Simulation summary

| formula | symmetry | method | formation enthalpy [eV per atom] |
|---|---|---|---|
| hexagonal KBeP | P63/mmc | GGA-PBEsol | -0.43 |
| Ba2Au4Zn3Ga | P-4m2 | MACE-MPA-0 (machine-learned potential) | -0.52 |